DFT results

Formula, Symmetry, Case, Functional, Result
Mg₄Ru₃Pt₉, No. 221, -, DFT-r2SCAN, K0 200 GPa
Sr₃SiO, No. 62, interstitial H atom (Hᵢ), "the study of a defect (r2SCAN, against HSE06's band edges)", mid-gap defect formation energy in the most favourable chemical-potential limit 0.80 eV
Pt2SnSb, Pmmn, (001) surface, RPBE, RPBE adsorption energy of H -0.01 eV
Ni₂Th₇O₁₂, No. 164, -, DFT-r2SCAN, average volume per atom 15 Å³ per atom
LaRh2P2, P4/nmm, (101) surface, DFT-r2SCAN, work function 4.3 eV
Ba5Sb2O2, P4/mmm, -, DFT-r2SCAN, crystallographic density Dx 5.27 g cm⁻³; E_hull (compound itself excluded from the hull) 38 meV atom⁻¹; energy of cohesion 4.30 eV per atom
Mg₂NiIn₈(001) surface, No. 123, no spin, DFT-r2SCAN, work function 4.1 eV
Cs₄SnSe₄, No. 218, -, r2SCAN+rVV10, crystallographic density Dx 4.22 g cm⁻³; E_hull (compound itself excluded from the hull) -29 meV atom⁻¹; energy of cohesion 3.18 eV per atom